{"compound": "ordered Cs0.5Rb0.5At", "space_group": "I4_1/amd", "method": "hybrid DFT (HSE06)", "calculated least direct gap [eV]": 3.95}
{"compound": "BiTh3Se4Cl", "space_group": "Pm", "method": "HSEsol", "calculated least direct gap [eV]": 0.73, "density [g/cm³]": 8.84}
{"compound": "K2Be5H12", "space_group": "P1", "method": "hybrid DFT (HSE06)", "calculated least direct gap [eV]": 5.26}
{"compound": "TaI4Br", "space_group": "P-1", "method": "hybrid DFT (HSE06)", "calculated least direct gap [eV]": 1.88}
{"compound": "LiCuO2", "space_group": "C2/m", "method": "r2SCANh", "calculated least direct gap [eV]": 2.26, "density [g/cm³]": 4.63, "energy above competing phases [meV/atom]": 29}
{"compound": "CsAuI2Cl", "space_group": "I4/mmm", "method": "DFT (PBE)", "calculated least direct gap [eV]": 0.72}
{"compound": "Sr2ZnAs2", "space_group": "Ibam", "method": "DFT (r2SCAN)", "calculated least direct gap [eV]": 1.18}
{"compound": "potassium calcium iodide", "space_group": "Cmcm", "method": "hybrid DFT (HSE06)", "calculated least direct gap [eV]": 4.75}
{"compound": "HgTh2N2S2", "space_group": "C2/m", "method": "hybrid DFT (HSE06)", "calculated least direct gap [eV]": 2.71}
{"compound": "SrAcCuH6", "space_group": "P3m1", "method": "r2SCANh", "calculated least direct gap [eV]": 1.78, "density [g/cm³]": 6.09, "energy above competing phases [meV/atom]": 88}
{"compound": "LiNbO2", "space_group": "P63/mmc", "method": "hybrid DFT (HSE06)", "calculated least direct gap [eV]": 2.44, "density [g/cm³]": 5.81}
{"compound": "Cs2NiSb2", "space_group": "Pnma", "method": "hybrid DFT (HSE06)", "calculated least direct gap [eV]": 1.71}
{"compound": "Li4MgTe3", "space_group": "P-43m", "method": "hybrid DFT (HSE06)", "calculated least direct gap [eV]": 0.98}
{"compound": "Na2SrSbH", "space_group": "P4/mmm", "method": "hybrid DFT (HSE06)", "calculated least direct gap [eV]": 1.83, "density [g/cm³]": 3.56}
{"compound": "bismuth oxytelluride", "space_group": "I4/mmm", "method": "hybrid DFT (HSE06)", "calculated least direct gap [eV]": 1.66}
{"compound": "Li3AuS2", "space_group": "P4_2/mcm", "method": "hybrid DFT (HSE06)", "calculated least direct gap [eV]": 3.22}